Computed values

- SiH3N(CH3)2(ads) on Mo(321): detailed balance with unit sticking on RPBE//rev-vdW-DF2 (remark: the same calculation in rev-vdW-DF2 missed its lab check on binding energies; some starts fell apart, so it may be short-lived) log10 of the rate constant for desorption in s⁻¹ at 200 °C 0.6, log10 of the rate constant for desorption in s⁻¹ at 300 °C 3.8, log10 of the rate constant for desorption in s⁻¹ at 400 °C 6.0
- gallium zinc oxide (amorphous, 1 Ga per 5 Zn), Zn atom (with a share of the trapped electrons; neighbours O at 2.02, 2.03 and 2.10 Å; nearest metal Ga at 2.52 Å; 1.68 Å from the defect) at an O vacancy (charge 0; the missing O was bonded to 1 Ga and 2 Zn; nearest metals Ga at 1.6 Å, Zn at 1.7 Å, Zn at 2.4 Å, Zn at 2.8 Å and Zn at 2.8 Å): HSE06 on r²SCAN geometries (remark: such values missed their lab check; a learned potential made the glass) ⁶⁷Zn NQCC (C_Q) 11.9 MHz, quadrupolar asymmetry parameter ηQ 0.17
- alpha-quartz silicon(IV) oxide (#154), H in an interstitial position next to a Hf substitutional on Si, overall spin moment 1 μB when the defect charge is 0, 0 μB when it is -1, metastable arrangement when it is -1: DD-r²SCAN (remark: one charge is never the lowest (negative U); such values missed their lab check) reorganization energy in charge state 0, from the optimized geometry of charge state -1 2.06 eV, reorganization energy in charge state -1, from the optimized geometry of charge state 0 2.25 eV
- wurtzite gallium mononitride (#186), Li in an interstitial position, 1×10²⁰ cm⁻³ of defects in the +1 charge state, neglecting phonon-carrier scattering: PBEsol (partly with r²SCAN force constants) + T-matrix and Boltzmann transport (remark: the same calculation in r2SCAN missed its lab check on dopants that give free carriers; the defect's scattering is probably a little low) average defect scattering rate of 1 THz phonons from the force-constant difference alone 0.022 ns⁻¹, average defect scattering rate of 1.5 THz phonons from the force-constant difference alone 0.12 ns⁻¹, average defect scattering rate of 2 THz phonons from the force-constant difference alone 0.40 ns⁻¹, average defect scattering rate of 3 THz phonons from the force-constant difference alone 2.6 ns⁻¹, average defect scattering rate of 4 THz phonons from the force-constant difference alone 20 ns⁻¹, average defect scattering rate of 6 THz phonons from the force-constant difference alone 52 ns⁻¹
- NiSi (nickel monosilicide) (#62), vacancy-mediated Zn diffusion, replacing silicon, paired with a silicon vacancy, b the shortest and c the longest axis: PBEsol on r²SCAN geometries (remark: not checked against measurements; activation energies built on it missed their lab check) migration energy along [010] 1.32 eV, upper bound on the migration barrier for three-dimensional diffusion 1.65 eV, maximum saddle-point energy of the dopant-moving jumps, with the lowest dopant–vacancy pair as zero 0.56 eV
- reaction Ru(dmpd)* + H* → Ru* + Hdmpd* on Ru(0001), Hdmpd: 2,4-dimethyl-1,3-pentadiene, dmpd: 2,4-dimethylpentadienyl: r²SCAN+rVV10//rev-vdW-DF2 (remark: the same calculation in rev-vdW-DF2 missed its lab check; the saddle is only one stage's, and another may be higher; DFT didn't follow the whole path) Ea relative to separately adsorbed reactants 1.37 eV
- substitutional Cl at a lattice site 0.7 Å below the stepped Rh(211) surface, Cl moves off-site on relaxation: rev-vdW-DF2 (remark: metastable, as the impurity lies lower away from the site) signed vertical distance of Cl above the clean slab's top atoms 0.79 Å, displacement Δr of Cl from its nominal lattice site 2.38 Å, shortest Cl–Rh distance 2.36 Å, Bader charge on Cl -0.39 e, maximum atomic displacement d_max in the host 0.10 Å
- 8-cation-layer brookite TiO2(100) slab in vacuum, indexing cell: 9.2 × 5.4 × 5.1 Å, adsorbates: none: one-shot HSE06 on r²SCAN+rVV10 orbitals and geometries (remark: not checked against measurements) surface formation energy (mean of both faces) 1.0 J/m^2
- m-hafnium(IV) oxide, Cr hopping between interstitial positions, path: the lowest for long-range travel along one line, charge +3: PBEsol (remark: a rival form or path lies close; not checked against measurements) migration volume (positive if pressure raises the barrier) 8.0 Å^3
- ZnInGaO4 (R3m), P on O's site, ordered model, (3 Ga + 1 Zn)-coordinated O site, charge -1, no free-carrier scattering, 1e20 defects/cm³, averaged over directions: PBEsol (partly with r²SCAN force constants) + T-matrix and Boltzmann transport (remark: the same calculation in r2SCAN missed its lab check on dopants that give free carriers; the defect's scattering is probably a little low; the real, disordered material conducts heat much less well) lattice thermal conductivity (T = 300 K, boundary mean free path Λb = 20 nm) 4.34 W/(m·K), lattice thermal conductivity (T = 300 K, boundary mean free path Λb = 100 nm) 6.72 W/(m·K), lattice thermal conductivity (T = 300 K, boundary mean free path Λb = 1000 nm) 10.6 W/(m·K)
- HfO2:Si (Pca2₁, Si on 6.25% of cation sites), (001) film, in-plane biaxial strain -2%, a single quasi-random Hf30Si2O64 configuration: PBEsol (remark: not checked against measurements) lattice parameter a 5.159 Å, b lattice parameter 4.888 Å, c-axis lattice constant 5.084 Å
- gas-phase oxidative addition of NH3 to Ru(tmm)(CO)2 to give RuH(NH2)(tmm)(CO)2, tmm: trimethylenemethane: CCSD(T)//ωB97X-D3(BJ) (remark: the same calculation in ωB97M-V missed its lab check on transition metals' reaction enthalpies; a species has a lower, rearranged form) molar reaction enthalpy ΔrH at T = 298 K 77.2 kJ mol⁻¹
- amorphous Si3N4 with 4.3 NH2 and 4.3 NH per nm², Cl atom (bonded to Si; accepting an H bond from N; one of 2 alike) of intact adsorbed SiCl4, coverage 0.86 per nm²: PBEsol ΔSCF on r²SCAN+rVV10 geometries (remark: its lab check passed, but had no case like this; one small patch, and a learned potential made the glass; the surface is metastable, as it has a lower form; a bond of the surface opens) EB(Cl 2p3/2) (adsorbate-free surface E_vac = 0, calibrated to one experimental line) 203.29 eV
- tetragonal perovskite barium metatitanate, Fe substitutional on Ti: HSE06 (remark: the perfect host is probably unstable at 0 K) r_min(Fe–O), charge state q = +2 1.72 Å, off-center displacement of Fe (charge state +2) 0.08 Å, r_min(Fe–O), charge state q = +1 1.73 Å, off-center displacement of Fe (charge state +1) 0.04 Å, r_min(Fe–O), charge state q = -1 1.90 Å, off-center displacement of Fe (charge state -1) 0.03 Å
- bilayer of α-In2Se3 (fourfold side down) on α-In2Se3 (fourfold side up) with its upper layer shifted 5/12 of the cell's long diagonal from AcBbA AbBcA stacking, under a vertical pressure of 2 GPa, sites lettered from the bottom, anions in capitals, AcBbA BcCaB is at 1/3: r²SCAN+rVV10 (remark: not checked against measurements; a layer's own planes slip at some shifts, so it may keep its form only by symmetry) energy (enthalpy) relative to AcBbA BcCaB stacking 15.25 meV per unit cell, interlayer distance between facing atomic planes 2.851 Å, electrostatic potential offset between vacuum plateaus (top minus bottom) 23.1 mV
- diamond cubic elemental silicon, substitutional Cd impurity, charge +1, spin 3/2, about Td symmetry, nucleus: Si with 4 Si at 2.35 to 2.36 Å, 9.73 Å from the atom with the most spin, mean of 12 alike: r²SCAN on HSE06 geometries Voronoi atomic spin population ρ 0.011 electrons
- H/Ge(100)-(2×1) (1 H per dimer atom) vs a-SiO2 (OH density 4.1 nm⁻²), initial uptake of GeCl4 with no inhibitor, precursor pressure at the surface 10 Pa: transition-state theory on optB88-vdW//r²SCAN+rVV10 (no better than guessing on published processes) (remark: r2SCAN+rVV10 missed its lab check on sticking probabilities; first steps on ideal surfaces, not a film's selectivity; one patch of a glass that a learned potential made; the limits are for a further step that takes 1 s or no time; the reference surface relaxed to a lower form; the slab has a lower form; this approach missed its lab check on selectivity; uptake on H-terminated Ge is rough; uptake on SiO2 may be too high) log10 relative uptake rate (H-terminated Ge vs. SiO2, 400 °C, lower limit) -2.6, log10 relative uptake rate (H-terminated Ge vs. SiO2, 500 °C, lower limit) -3.8, log10 relative uptake rate (H-terminated Ge vs. SiO2, 600 °C, lower limit) -4.6, upper limit of the log10 uptake rate ratio, H-terminated Ge vs. SiO2, at 400 °C 0.8, upper limit of the log10 uptake rate ratio, H-terminated Ge vs. SiO2, at 500 °C 0.8, upper limit of the log10 uptake rate ratio, H-terminated Ge vs. SiO2, at 600 °C 0.8
- the reaction SiH2N(CH3)2* → N(CH3)2* + SiH2* on Si-terminated IrSi(011) (axes b < a < c): harmonic transition-state theory on rev-vdW-DF2 (remark: this method missed its lab check on barriers) log10 of the forward rate coefficient in s⁻¹ at 200 °C 7.8, log10 of the forward rate coefficient in s⁻¹ at 300 °C 8.8, log10 of the forward rate coefficient in s⁻¹ at 400 °C 9.5, common logarithm of the rate constant of the back reaction in s⁻¹ per site, at 300 °C and unit coverages 10.4
- bare monoclinic WO3(001), ligand transfer O* + SF4 → O-SF3* + F*, which hands F to a top W atom (originally bonded to 5 O), 1.08 nm² cell: HSE06-D3(BJ)//r²SCAN+rVV10 (remark: not checked against measurements; a higher saddle may lie on the way; a lower path may exist) forward activation barrier starting from the adsorbed reactant 1.60 eV, energy of the transition state relative to the isolated reactants 0.93 eV, Eb,rev 0.86 eV, overall activation energy, taken as the largest climb from any state to a later one 1.60 eV
- CH3CH2CHC(ads) on Pt(111): RPBE//rev-vdW-DF2 (remark: the same calculation in rev-vdW-DF2 missed its lab check) reaction energy of formation from gaseous CH4 and gaseous H2 3.88 eV
- zinc-blende aluminium arsenide (#216), C substitutional on As, ground-state configuration in each charge state: HSE06 (remark: not checked against measurements) ΔEf (q = -1, EF = E_VBM) at a hydrostatic volume change ΔV/V0 = -1.5% -212 meV, ΔEf (q = -1, EF = E_VBM) at a hydrostatic volume change ΔV/V0 = +1.5% 203 meV, change in defect formation energy at -2% biaxial strain in the (001) plane for charge state -1, with the Fermi level at the VBM -372 meV, change in defect formation energy at +2% biaxial strain in the (001) plane for charge state -1, with the Fermi level at the VBM 156 meV, ΔE^f (q = -1, EF = Ev, σ ∥ [110], ε = -1%) -133 meV, ΔE^f (q = -1, EF = Ev, σ ∥ [110], ε = +1%) 39 meV
- Aurivillius-phase strontium bismuth tantalum oxide (#36), K substitutional on Bi: r²SCAN with HSE06 band edges (remark: the carriers may be the host's own; a charge may not be stable; the host's gap is unsure; the carriers probably lie mostly on the host's atoms) (+3/+2) triple donor level above the valence band 0.69 eV, (+3/+2) triple donor level below the conduction band 3.07 eV
- hydroxylated wurtzite ZnO(0001) surface with a bridging OH density of 5.6 nm⁻², reaction O-H* + O-GaMe2* → (O)2GaMe* + CH4 (later ligand exchange; following O-H* + GaMe3 → O-GaMe2* + CH4; the grafted Ga is bonded to one O and one OH of the surface), periodic surface cell, 1.08 nm²: transition-state theory on ωB97M-V//r²SCAN+rVV10 (remark: r2SCAN+rVV10 missed its lab check on barriers; may be largely strain; the polar slab has an unscreened field) log10 of the rate constant in s⁻¹ from an intermediate at 100 °C -3.8, log10 of the rate constant in s⁻¹ from an intermediate at 200 °C -0.4, log10 of the rate constant in s⁻¹ from an intermediate at 300 °C 1.8, log10 of the rate constant in s⁻¹ from an intermediate at 400 °C 3.3
- the first transition state in the aqueous oxidation of the Ge-Ge bond of GeH2F-GeH3 (a cluster model of germanium) by peracetic acid, 3 further explicit waters, etchant at 1 mol/L, multistep oxidation; at this point: Ge-O forms and 2 H transfers: B3LYP-D4/C-PCM distance between the central Ge and the leaving Ge 2.438 Å, magnitude of the imaginary wavenumber 388 cm^-1, length of the partially formed Ge-O bond 2.174 Å, angle of the bond being formed to the leaving-group bond 86 °
- bare Si(001)-2×1 surface, reaction Ge (second layer) + Si (top layer) → Ge (top layer) + Si (second layer) (direct exchange between the top two layers; the two bonded atoms swap places directly, with no adatom or vacancy to help), periodic surface cell, 2.36 nm²: r²SCAN+rVV10 (remark: a bare dimer is flat rather than buckled in some state) change in activation barrier due to zero-point energy -0.03 eV, zero-point vibrational contribution to the energy of reaction 0.00 eV
- aqueous conversion of [CeF2(H2O)6]²⁺ (dodecahedral, singlet) to [CeF2(H2O)7]²⁺ (tricapped trigonal prismatic, singlet), balanced with H2O(l): r²SCAN-D4/SMD//B3LYP-D4 with no outer waters (remark: not checked against measurements) standard ΔG at 25 °C 17.5 kJ mol⁻¹
- gas-phase dissociative electron attachment e⁻ + MoCp2(OH) → MoCp2 + OH⁻: ωB97M-V//ωB97X-D3(BJ) (remark: not checked against measurements) 0 K thermochemical threshold energy 1.43 eV
- amorphous mixed oxide of indium, gallium and zinc in the atomic proportions 1:4:1, Ga atom (with a share of the trapped electrons; neighbours O at 1.86, 1.91 and 1.97 Å; nearest metal Ga at 2.44 Å; 1.61 Å from the defect) at an O vacancy holding one H (charge -1; as H on metal; the missing O was bonded to 3 Ga; nearest metals Ga at 1.5 Å, Ga at 1.6 Å, Ga at 2.1 Å, Ga at 2.7 Å and Ga at 3.4 Å): HSE06 ΔSCF on r²SCAN geometries (remark: not checked against measurements; a learned potential made the glass; metals trap two of the electrons, and in HSE06 such forms are almost never as stable as charge +1; without the cell's charged background, about 0.2 eV higher per unit of positive charge) Ga 2p binding energy relative to the average for gallium in the defect-free film -1.06 eV
- W-doped anatase TiO2 (2 W on Ti sites and 1 Ti vacancy per 8 formula units), energetically preferred among sampled configurations, mechanically free, P2 structure: DD-PBE0 on r²SCAN+rVV10 geometries (remark: not checked against measurements) theoretical E_gap 3.2 eV
- BPSG (Si28B6P4O75 model, Si:B:P = 14:3:2), reaction Si-O + H2 → Si-H + H-O of one molecule with one Si-O bond, site selected as typical, Si–O distance 1.61 Å, first shell of 4 O for the attacked Si and 2 Si for the leaving O, Si–O–Si = 137°: r²SCAN+rVV10 (remark: this method missed its lab check on reaction energies; the glass is a bond-switching model) ΔGr (T = 25 °C, pi = 1 bar for every gas) 1.92 eV, ΔGr (T = 400 °C, pi = 1 bar for every gas) 2.36 eV, ΔGr (T = 900 °C, pi = 1 bar for every gas) 2.94 eV
- gaseous SnMeF3⁻, doublet, anion of: trifluoro(methyl)tin: ωB97X-D3(BJ) minimum Hirshfeld atomic spin population ρs(F) 0.03, max. Hirshfeld spin on any one F atom 0.12
- the gas-phase dissociative electron attachment e⁻ + Ni(iPr-amd) → Ni⁻ + iPr-amd, iPr-amd: N,N'-diisopropylacetamidinato: r²SCAN-D4//ωB97X-D3(BJ) (remark: not checked against measurements) 0 K thermochemical threshold energy 2.23 eV